First-principles data

When the point defect I(Se) in α-As2Se3 (on the 4e site with 2 As neighbours at a mean 2.43 Å) is calculated with r2SCAN+rVV10 with HSE06 band edges (remark: this method missed its lab check on levels), the zero-phonon line energy E_ZPL for capture of a hole by the defect with charge 0 is 1.08 eV, the Franck-Condon shift dFC for capture of a hole by a center of charge 0 is 0.37 eV, the mean phonon energy Eph for capture of a hole by the 0 charge state is 11 meV, the Huang–Rhys factor (lower bound) for hole capture in the 0 charge state is 33.4, the classical activation barrier to radiationless hole capture at a centre of charge 0 is 0.34 eV and the emission bandwidth at room temperature for hole capture by a center of charge 0 is 0.33 eV.